First-principles data

* MgPt2In (#123), indium-site lead, site fraction 1/8: r²SCAN+SOC substitution energy 1.54 eV
* NaInSe2 (#166), indium-site silicon, site fraction 1/7: LAK (remark: doubtful: it includes the strain energy of another functional's geometry) substitution energy 2.60 eV
* A15 Nb3Ir, iridium-site zinc, site fraction 1/8: PET-MAD-S 1.6 (machine-learned potential) substitution energy 1.75 eV
* La3Ru2Sn7 (#10), tin-site aluminum (site 2 of 4), site fraction 1/14: MACE-MPA-0 (machine-learned potential) substitution energy 0.21 eV
* Ta2Co (#140), tantalum-site indium, site fraction 1/16: DFT-r2SCAN substitution energy 1.00 eV
* PdAgTl2Cl6 (#87), thallium-site indium, site fraction 1/6: DFT-r2SCAN substitution energy 0.58 eV
* Ga5AlN3As3 (P3m1), Zn substituting for Ga (site 5 of 5), 1 in 15: SOGGA11 (remark: doubtful: the cell isn't fully relaxed) substitution energy -0.09 eV
* In3Te4 (#166), tellurium-site chlorine (3-fold site), site fraction 1/16: DFT (LDA) (remark: doubtful: it includes the strain energy of another functional's geometry) substitution energy -1.29 eV
* La5Ru2Au (#69), ruthenium-site nickel, site fraction 1/8: DFT-HSE06 substitution energy 0.41 eV
* ordered Sr0.25Ca0.75HfO3 (#6), calcium-site indium (site 2 of 3), site fraction 1/6: r²SCAN+rVV10 substitution energy 5.35 eV
* BaSrPtO3 (C2/m), P substituting for O (site 2 of 3), 1 in 18: SevenNet-l3i5 (machine-learned potential) substitution energy 4.02 eV
* Ru3Pt (#194), ruthenium-site palladium, site fraction 1/18: DFT-r2SCAN substitution energy 0.41 eV